Simulation summary

amorphous Si3N4 film surface with NH2 and NH site densities of 4.3 and 4.3 nm⁻², respectively, reaction [C4H11N]* + MoO2Cl2 → [C4H11N]·MoO2Cl2 at a full inhibitor layer of butylamine (bound by BuNH2 → C4H11N*; 1.7 per nm²), A = 1.16 nm² per cell; r2SCAN+rVV10 (remark: an unconfirmed saddle; one patch of a glass that a learned potential made; the slab has a lower form); reacting Mo···N separation at the transition state 4.79 Å; reacting N···Si separation at the transition state 3.05 Å